Computed values

We ran r²SCAN on an O atom (bonded to 2 Ga and 1 Zn at 1.81 to 1.94 Å) in amorphous InGaZnO4 (defect-free, melt-quenched sample 7) (remark: such values missed their lab check; a learned potential made the glass) and found that its NQCC C_Q for ¹⁷O is 4.67 MHz and its η (EFG) is 0.53.
When the etch step (*O)3Si(CH3) + HF(g) + H2O(g) → (*O)2SiF(CH3) + *OH + H2O(g) (HF breaking the Si-O back bond, with H2O as the proton's relay) on α-cristobalite SiO2(101) with 4.9 single silanols per nm² (1.63 nm² cell) is calculated with r²SCAN+rVV10 (remark: this method missed its lab check on barriers; a better way to the gas may need less), the maximum energy increase from any state to any later state along the reaction path, counting desorption is 1.95 eV.